Calculated properties

Formula & Case & Functional & Remark & Result \\
\hline
OH-terminated amorphous HfO$_2$ (6.7 OH nm⁻²) & reaction CHO2* + H2O → HCOOH + OH* at a full inhibitor layer of HCOOH (bound by HCOOH + OH* → CHO2* + H2O; 6.7 per nm²), A = 1.19 nm², P = 10 Pa & transition-state theory on HSE06-D3(BJ)//r2SCAN+rVV10 & r2SCAN+rVV10 missed its lab check on layers' densities and losses; one patch of a glass that a learned potential made; with estimated vibrations & Arrhenius activation energy of desorption of the gaseous product (250 °C) 0.58 eV; log10 of the rate constant of desorption of the gaseous product in s⁻¹ (250 °C) 13.0 \\
clean tungsten (110) surface & reaction AlEt3 → C6H14Al* + H* (by C-H scission; AlEt3 = triethylaluminium) at a full inhibitor layer of aniline (bound by aniline → C6H6N* + ½ H2; 2.7 per nm²), A = 1.48 nm², P = 10 Pa & transition-state theory on rev-vdW-DF2//r2SCAN+rVV10 & not checked against measurements; an unconfirmed saddle; the inhibitors move aside, over an unknown barrier; with estimated vibrations & log10 of the rate constant of the reaction from the adsorbed state in s⁻¹ (250 °C) -1.9 \\
bare Cu(111) & reaction [C4H3S]* + HfCp(NMe2)3 → NMe2* + [C4H3S]Hf(C5H5)(NMe2)2* (HfCp(NMe2)3 = (cyclopentadienyl)tris(dimethylamido)hafnium) at a full inhibitor layer of thiophene (bound by thiophene → C4H3S* + ½ H2; 4.7 per nm²), less one molecule per cell,, 1.48 nm² cell, gas at 10 Pa & transition-state theory on optB88-vdW//r2SCAN+rVV10 & not checked against measurements; from a constrained structure, not a true saddle; with estimated vibrations & log10 of the rate constant of the reaction from the adsorbed state in s⁻¹ (250 °C) -11.1 \\
clean ruthenium (0001) surface & reaction Cu(dmap)2 → Cu(dmap)* + dmap* (Cu(dmap)2 = bis(1-dimethylamino-2-propoxo)copper), lateral cell area: 1.57 nm² & RPBE//r2SCAN+rVV10 & r2SCAN+rVV10 missed its lab check on barriers; a higher saddle may lie on the way & transition-state energy (relative to the separated reactants) -0.02 eV \\
clean TiN(100) & bis(ethylcyclopentadienyl)ruthenium adsorbed on a full inhibitor layer of p-toluidine (bound by toluidine → C7H8N* + ½ H2; 5.6 per nm²), lateral cell area: 1.78 nm² & r2SCAN+rVV10 & not checked against measurements & molecular adsorption energy (negative if bound) -0.57 eV \\
OH-terminated amorphous SiO$_2$ (4.1 OH nm⁻²) & (1,3-cyclohexadiene)(methylcyclopentadienyl)iridium adsorbed, lateral cell area: 1.45 nm² & optB88-vdW//r2SCAN+rVV10 & not checked against measurements; one patch of a glass that a learned potential made; the slab has a lower form & molecular adsorption energy (negative if bound) -1.30 eV \\